Simulation summary

| formula | symmetry | functional | volume [A^3/atom] |
|---|---|---|---|
| CeMn2SnO6 (cerium manganese tin oxide) | R3, No. 146 | r²SCAN+U | 12.8 |
| NdFe12B6 (neodymium iron boride) | R-3m, No. 166 | r²SCAN | 10.6 |